1. germanium (Fd-3m), lattice Ge atom given an initial recoil energy, 4-fold coordinated by Ge, 144 atoms in the cell, 0 K, knock-on direction ≈3° from [100] and 52° from an outward bond vector, Ge atom 1.5 Å ahead and 1.9 Å off that line: r²SCAN molecular dynamics greatest kinetic energy of any other atom (after a recoil of 6.91 eV) 1.0 eV, greatest kinetic energy of any other atom (after a recoil of 8.29 eV) 1.3 eV, greatest kinetic energy of any other atom (after a recoil of 9.95 eV) 1.3 eV, greatest kinetic energy of any other atom (after a recoil of 11.9 eV) 1.7 eV, greatest kinetic energy of any other atom (after a recoil of 14.3 eV) 2.2 eV, greatest kinetic energy of any other atom (after a recoil of 15.7 eV) 1.7 eV
2. SiO2 on Si(001), Si atom (bonded to 1 N at 1.72 Å and 3 Si at 2.34 to 2.42 Å; bonded to the added N; 0.7 Å into the Si from the interface) at a Si dangling bond (backed by three Si, a model of the Pb1 centre) with added NH2 (charge 0; 0.6 Å into the amorphous SiO2 from the interface) in a stack: r²SCAN ΔSCF on HSE06 geometries (remark: atoms' shifts narrowly missed their lab check; one small model of the interface; the frozen core made Si's shifts 12% too large in test molecules) core-level Si 2p binding-energy shift (relative to the same atom without the defect) 0.24 eV
3. amorphous mixed oxide of indium, gallium and zinc in the atomic proportions 10:1:1, In atom (with a share of the trapped electrons; neighbours O at 2.06, 2.15, 2.30 and 2.40 Å; H at 1.75 Å; nearest metal Ga at 3.24 Å; 1.75 Å from the defect) at an O vacancy holding one H (charge -1; as H on metal; the missing O was bonded to 3 In; nearest metals Ga at 1.6 Å, In at 2.1 Å, In at 2.1 Å, In at 2.2 Å and In at 3.9 Å): HSE06 ΔSCF on r²SCAN geometries (remark: not checked against measurements; a learned potential made the glass; it may ionize in a larger cell; metals trap two of the electrons, and in HSE06 such forms are almost never as stable as charge +1; without the cell's charged background, about 0.2 eV higher per unit of positive charge) core-level In 3d binding-energy shift (relative to its element's mean in the defect-free film) -0.07 eV
4. adsorbed layer of I atoms on Al-terminated Ni2Al3(10-11), slab area 1.21 × 10⁻¹⁴ cm² per cell: harmonic free energies on RPBE//rev-vdW-DF2 (remark: not checked against measurements; rough, and ignores reactions) equilibrium coverage (200 °C, under 10 Pa of I2) 5.8 per nm², equilibrium coverage (300 °C, under 10 Pa of I2) 5.8 per nm², equilibrium coverage (400 °C, under 10 Pa of I2) 5.8 per nm²
5. amorphous ternary oxide containing indium and gallium in a mole ratio of 1 to 1, O atom (bonded to 1 In and 2 Ga; to 2 In and 2 Ga without the defect; 3.51 Å from the defect) at an O vacancy holding one H (charge +1; as H on metal; the missing O was bonded to 3 In and 1 Ga; nearest metals Ga at 1.8 Å, In at 2.3 Å, In at 2.4 Å, Ga at 3.2 Å and In at 3.3 Å): LAK on r²SCAN geometries (remark: such values missed their lab check; a learned potential made the glass) quadrupole coupling C_Q of ¹⁷O 2.70 MHz
6. free pair of neutral phosphorus and lutetium atoms, most stable electronic state found, E = 0 for the dissociated atoms: scalar-relativistic PBE0 (remark: not checked against measurements) interaction energy (0.6 Å apart) 816.8 eV, interaction energy (0.7 Å apart) 479.1 eV, interaction energy (0.8 Å apart) 297.0 eV, interaction energy (0.9 Å apart) 188.4 eV, interaction energy (1 Å apart) 119.6 eV, interaction energy (1.1 Å apart) 75.79 eV
7. W (Im-3m), slip by 1/2[1-11] on (110), under 2% compressive biaxial strain in the plane: LDA on r²SCAN geometries (remark: not checked against measurements) unstable stacking fault energy (relaxed only along the normal) 1741 mJ/m²
8. tungsten(IV) telluride (Pmn21), r2SCAN-optimized geometry with lattice parameters a < b < c: LAK + Boltzmann transport with a constant mean free path (remark: the same calculation in r2SCAN missed its lab check; without dispersion, so weakly bound layers or chains may lie too far apart; its Fermi surface is small, so slight doping could change this greatly; so anisotropic that a polycrystal's value can lie far from the mean) apparent carrier density from the size of the mean Hall coefficient at 295 K 0.131 ×10²² cm⁻³, Hall mobility at 295 K per nm of mean free path 1.90 cm²/(V s)
9. gaseous SiOF2, name: difluorooxosilicon: binary-encounter-Bethe (BEB) theory on Hartree-Fock orbitals with an ωB97M-V threshold (remark: not checked against measurements) total electron-impact ionization cross section at 15 eV 0.353 Å², total electron-impact ionization cross section at 20 eV 1.07 Å², total electron-impact ionization cross section at 30 eV 2.75 Å², total electron-impact ionization cross section at 50 eV 4.59 Å², total electron-impact ionization cross section at 70 eV 5.33 Å², total electron-impact ionization cross section at 100 eV 5.62 Å²
10. clean C54-TiSi2(001) slab, surface Ti atom (bonded to 8 Si, and to O of the adsorbate; 0.1 Å above the adsorbate-free surface's top heavy atom; one of 2 alike) beside intact adsorbed MoO2Cl2, adsorbate coverage of 0.64 per nm²: PBEsol ΔSCF on r²SCAN+rVV10 geometries (remark: its lab check passed, but had no case like this; the thin slab distorts; the surface is metastable, as it has a lower form; partly dissociated, with a bond stretched by over 18%; its calibration, in a metal, may not carry over; at best metastable, as a reacted form is lower) core-level Ti 2p3/2 binding energy (from the Fermi level, calibrated to one measured line) 454.11 eV
11. gas-phase reaction IrCp(CO)(NMe3) → IrCp(CO) + NMe3: ωB97M(2)//PBE0-D3(BJ) (remark: not checked against measurements; a ground state's spin is unsure) bond dissociation enthalpy at 298 K 188.6 kJ/mol
12. amorphous InGaZnO4 (cooled at 270 K/ps), O atom (bonded to 2 In and 1 Ga; 3.19 Å from the defect) at an O vacancy (charge +2; the missing O was bonded to 2 In, 1 Ga and 1 Zn; nearest metals In at 2.3 Å, Zn at 2.5 Å, In at 3.0 Å, Ga at 3.3 Å and Ga at 3.4 Å): HSE06 on r²SCAN geometries (remark: such values missed their lab check; a learned potential made the glass; includes a lasting rearrangement of the glass) quadrupole coupling C_Q of ¹⁷O 6.24 MHz
13. clean Si(100)-p(2×2) with buckled dimers, Si atom (bonded to 4 I) of intact adsorbed SiI4, adsorbate coverage of 0.85 per nm²: r²SCAN on r²SCAN+rVV10 geometries (remark: at best metastable, as a reacted form is lower; less sure, as electrons probably drifted into a level that the hole pulls down) Bader charge of Si (with the core hole, counting its charge) 0.34 e, adsorbate's gain of Bader electrons with the core hole (which overstates the charge transfer) 0.63
14. aqueous species HfCl2(OH)4²⁻, oct., spin mult. 1: ωB97M-V/SMD//B3LYP-D4 with 12 explicit outer waters total intrinsic atomic orbital charge on the outer waters -0.49 e
15. am-SiO2 with a surface OH concentration of 4.1 per nm², C atom (in C6H16HfN2; bonded to 2 H, N and C; one of 2 alike) of the adsorbed product of the step O-H* + O-Hf(NEtMe)3* → (O)2Hf(NEtMe)2* + HNEtMe (earlier: Hf(NEtMe)4 binds at O-H and loses NEtMe as HNEtMe), adsorbate coverage of 0.69 per nm²: PBEsol ΔSCF on r²SCAN+rVV10 geometries (remark: its lab check passed, but had no case like this; one small patch, and a learned potential made the glass; the surface is metastable, as it has a lower form; the product may have lower forms) core-level C 1s binding energy (from the vacuum level of the adsorbate-free surface, calibrated to one measured line) 291.01 eV
16. Cl substituting for Ni at the coincidence interface of NiAl(110) with two sheets of graphene, 1.04 nm² per solute atom, 9:20 coincidence of surface unit cells, 30° in-plane rotation, strain in graphene of 0.8% and -1.2%: rev-vdW-DF2 (remark: not checked against measurements; an idealized interface, with no sites tried inside the graphene; the solute relaxes over 1 Å off that site) segregation energy from a substitutional site in bulk NiAl (negative if bound) (most stable site) -3.72 eV
17. single ruthenium solute atom on a substitutional site 2.1 Å below the (111) surface of copper: rev-vdW-DF2 height of Ru above the clean surface's top atoms -2.02 Å, displacement of Ru from the lattice site 0.04 Å, distance from Ru to the nearest Cu 2.54 Å, Bader charge of Ru -0.20 e, largest displacement of a host atom 0.04 Å
18. W substitution for Si at the (011) TB in MnP-type NiSi, site of lowest segregation energy, one solute atom per 0.66 nm²: r2SCAN meta-GGA shortest W-Ni distance from the solute 2.38 Å, shortest W-Si distance from the solute 2.54 Å, Bader charge of the W solute 0.74 e, Voronoi volume of the W solute 13.7 Å³
19. unimolecular gas-phase decomposition of BH2(OH2) to BH2 + H2O: B2GP-PLYP-D3(BJ)//ωB97X-D3(BJ) (remark: not checked against measurements; the neutral has a lower form) bond dissociation energy at 0 K 0.50 eV
20. amorphous In-Ga-Zn oxide (In:Ga:Zn = 4:2:3), O atom (bonded to 4 In; 3.93 Å from the defect) at interstitial H (charge -1; as H on metal; nearest metals Zn at 1.7 Å, Zn at 1.8 Å, In at 2.4 Å, In at 3.2 Å and Ga at 3.2 Å): r2SCAN meta-GGA (remark: such values missed their lab check; a learned potential made the glass; usually not the lowest form at this charge; includes a lasting rearrangement of the glass) quadrupole coupling C_Q of ¹⁷O 1.91 MHz, field-gradient asymmetry η 0.63
21. NH3* → NH2* + H* on Mo(110) precovered with 8.0 O/nm², slab area 1.12 × 10⁻¹⁴ cm² per cell: rev-vdW-DF2 (remark: this method missed its lab check on clean surfaces' barriers; any barrier to entering the layer is left out) energy of the transition state relative to the gas-phase reactant -0.19 eV
22. Al self-diffusion along the Σ5 (001) twist grain boundary in fcc Al: DFT (PBEsol) (remark: the same calculation in r2SCAN missed its lab check) migration barrier of the Al vacancy (along [310]) 0.09 eV, migration barrier of the Al vacancy (along [-130]) 0.11 eV, migration barrier of the Al self-interstitial (along [310]) 0.20 eV, migration barrier of the Al self-interstitial (along [-130]) 0.20 eV
23. amorphous mixed oxide of indium, gallium and zinc in the atomic proportions 1:2:1, O atom (neighbours Ga at 1.83 Å (which has 4 O), Ga at 1.86 Å (5 O), In at 2.13 Å (5 O)), pristine, quenched model 3: HSE06 ΔSCF on r²SCAN geometries (remark: not checked against measurements; a learned potential made the glass) core-level O 1s binding-energy shift (relative to its element's mean in the defect-free film) 0.48 eV
24. Si2N2O in the amorphous state, reaction Si-O + HCl → Si-Cl + H-O of one molecule with one Si-O bond, one site picked for a low-lying TS, d(Si–O) = 1.63 Å, ∠Si–O–Si = 122°, attacked Si bound to 3 O + 1 N, leaving O to 2 Si: r²SCAN on r²SCAN+rVV10 geometries (remark: not checked against measurements; a learned potential made the glass) energy of the molecule beside the bond before it reacts (relative to the free gas and the empty glass) 0.31 eV